- RuB2 in Pmmn: DFT (PBEsol) lowest zone-center optical phonon frequency (negative if imaginary) 138.6 cm⁻¹
- Mn₂Ir₄HgGe in No. 166, +1.5% equibiaxial strain in (0001): DFT-LDA net magnetization 1.01 μB/atom